wurtzite ZnO, N at an interstitial site, q = +1, 2 unpaired spins / r²SCAN (remark: rough, as an atom is too loosely held to be harmonic) / spring constant for stretching between nitrogen and the closest oxygen atom: 54.5 eV/Å² / harmonic nitrogen–zinc stretch constant for the 2 closest zinc atoms: 3.7 eV/Å²